First-principles data

## SnGe2SiSe7S (P1)
LAK results
remark: doubtful: it includes the strain energy of another functional's geometry
ΔHf: -0.38 eV atom⁻¹